Crystal & Space group & Case & Functional & Remark & Result \\
\hline
Tl2SnF6 & P-3m1 & on the lattice of Cs2SnF6 & DFT-PBE & doubtful & mean nearest-neighbour distance 2.270 Å \\
ordered InP0.25As0.5Sb0.25 & R3m & -2.25% biaxial strain in the (0001) plane, other dimensions held & DFT-PBE & - & mean nearest-neighbour distance 2.632 Å; distance from phosphorus to the closest atom in its first coordination shell 2.553 Å; distance from phosphorus to the furthest atom in its first coordination sphere 2.610 Å \\
LaPd2Si2 & I4/mmm & +1.5% biaxial strain in the (001) plane, other dimensions held & DFT-PBE & - & mean nearest-neighbour distance 2.650 Å; distance from silicon to the closest atom in its first coordination shell 2.438 Å; distance from silicon to the furthest atom in its first coordination sphere 2.529 Å \\
Pb3Ge8C & Pm & on the lattice of Sn3Ge8C & DFT (LDA) & - & mean nearest-neighbour distance 2.330 Å; mean radius of the first coordination shell around the lead site 2.678 Å \\
SrAl2 & Fd-3m & on the lattice of BaAl2 & DFT-r2SCAN & - & mean nearest-neighbour distance 3.182 Å; ⟨d⟩ from the Sr site to its 16 NNs 3.568 Å \\
GaAs & P63mc & on the lattice of InAs & DFT (LDA) & - & mean nearest-neighbour distance 2.605 Å; ⟨d⟩ from the Ga site to its 4 NNs 2.609 Å \\
LuYNi4Si4 & C2/m & +1.5% biaxial strain in the (001) plane, other dimensions held & DFT-PBEsol & - & mean nearest-neighbour distance 2.428 Å; distance from silicon to the closest atom in its first coordination shell 2.267 Å; distance from silicon to the furthest atom in its first coordination sphere 2.418 Å \\
MnPSe3 & C2/m & on the lattice of MnPS3 & rev-vdW-DF2 & - & mean nearest-neighbour distance 2.277 Å; mean radius of the first coordination shell around the selenium site 2.196 Å \\
ordered W0.25Mo0.75 & Cmmm & -4.5% uniaxial strain along [010], other dimensions held & DFT-PBEsol & - & mean nearest-neighbour distance 2.637 Å; distance from tungsten to the closest atom in its first coordination shell 2.637 Å; distance from tungsten to the furthest atom in its first coordination sphere 2.725 Å \\
BiScSeTe2 & - & sheet, +4.8% uniaxial strain along a shortest lattice vector, other dimensions held & DFT-PBEsol & - & mean nearest-neighbour distance 2.879 Å; separation of the outermost nuclei along the surface normal 6.861 Å; distance from tellurium to the closest atom in its first coordination shell 2.889 Å; distance from tellurium to the furthest atom in its first coordination sphere 2.984 Å \\
Pb4As2S5Te2 & R-3m & on the lattice of Pb4Sb2S5Te2 & r2SCAN+rVV10 & - & mean nearest-neighbour distance 2.918 Å; ⟨d⟩ from the As site to its 6 NNs 2.857 Å \\
W2MoN3 & R3 & +1.6% biaxial strain in the (0001) plane, other dimensions held & DFT-PBEsol & - & mean nearest-neighbour distance 1.995 Å; distance from tungsten to the closest atom in its first coordination shell 1.989 Å; distance from tungsten to the furthest atom in its first coordination sphere 2.081 Å \\